Simulation summary

hydroxylated monoclinic HfO2(-111), with 2.3 terminal OH and 2.3 bridging OH per nm², surface O atom (bonded to H, O and Hf; donating an H bond to F; 0.1 Å below the adsorbate-free surface's top heavy atom) beside reacted F2 (split into 2 × F (on Hf)), coverage 0.76 per nm² by r²SCAN+rVV10 (remark: other products may be lower) → oxygen–hydrogen bond length 0.99 Å, d(O–O) 1.47 Å, oxygen–hafnium bond length 2.28 Å, r(H···F) as hydrogen-bond donor 1.71 Å
amorphous Al₂O₃ with 7.2 OH groups/nm², surface O atom (bonded to H and Al, and to S of the adsorbate; 0.5 Å below the adsorbate-free surface's top heavy atom) beside adsorbed atomic S, coverage 0.90 per nm² by r²SCAN+rVV10 (remark: one small patch, and a learned potential made the glass; the surface is metastable, as it has a lower form; at best metastable, as a reacted form is lower) → oxygen–hydrogen bond length 0.96 Å, oxygen–aluminum bond length 1.94 Å, bond length between surface O and adsorbate S 1.81 Å
amorphous SiO₂ with 4.1 OH groups/nm², surface O atom (bonded to H and Si, and to Hf of the adsorbate; donating an H bond to O; 0.9 Å below the adsorbate-free surface's top heavy atom) beside reacted Hf(NEtMe)4 (turned into C12H33HfN4 (with H from the slab, on O)), coverage 0.69 per nm² by r²SCAN+rVV10 (remark: one small patch, and a learned potential made the glass; the surface is metastable, as it has a lower form; other products may be lower) → oxygen–hydrogen bond length 0.98 Å, oxygen–silicon bond length 1.64 Å, bond length between surface O and adsorbate Hf 2.47 Å, r(H···O) as hydrogen-bond donor 1.85 Å
amorphous InGaZnO₄ with 6.9 OH groups/nm², surface O atom (bonded to H and In, and to Al of the adsorbate; 0.4 Å above the adsorbate-free surface's top heavy atom) beside the adsorbed product of the step O-H* + AlMe3 → O-AlMe2* + CH4, coverage 0.86 per nm² by r²SCAN+rVV10 (remark: one small patch, and a learned potential made the glass; the surface is metastable, as it has a lower form; the product may have lower forms) → oxygen–hydrogen bond length 0.96 Å, oxygen–indium bond length 2.18 Å, bond length between surface O and adsorbate Al 1.86 Å
clean (100) surface of silicon with p(2×2) ordering of buckled dimers, O atom (in OH; bonded to H, and to Si of the surface) of reacted SiMe3(OH) (split into C3H9Si (on Si) and OH (on Si)), coverage 0.85 per nm² by r²SCAN+rVV10 (remark: other products may be lower) → oxygen–hydrogen bond length 0.96 Å, adsorbate–surface O–Si bond length 1.66 Å, height h above the top non-H atom of the adsorbate-free slab 1.3 Å
TiN(111) with a mixed O/OH termination (O:OH = 2:1) filling all sites of the next N layer, surface O atom (bonded to H, and to C of the adsorbate; donating an H bond to O; 2.0 Å above the adsorbate-free surface's top heavy atom) beside reacted butanal (turned into C4H9O2 (with OH from the slab, on Ti)), coverage 1.08 per nm² by r²SCAN+rVV10 (remark: an idealized termination; other products may be lower) → oxygen–hydrogen bond length 0.97 Å, bond length between surface O and adsorbate C 1.37 Å, r(H···O) as hydrogen-bond donor 1.96 Å
bare, unpassivated (-111) surface of the monoclinic polymorph of ZrO₂, O atom (bonded to H and C, and to Zr of the surface; donating an H bond to O) of intact adsorbed EtOH, coverage 0.75 per nm² by r²SCAN+rVV10 → oxygen–hydrogen bond length 1.04 Å, oxygen–carbon bond length 1.43 Å, adsorbate–surface O–Zr bond length 2.26 Å, r(H···O) as hydrogen-bond donor 1.51 Å, height h above the top non-H atom of the adsorbate-free slab 0.7 Å